* monoclinic Zn3Si2GeN6 (C2/m, No. 12): r²SCAN (remark: doubtful: it includes the strain energy of another functional's geometry) ΔH_mix relative to ZnSiN2 (R-3m) and ZnGeN2 (R-3m) 12.56 meV per atom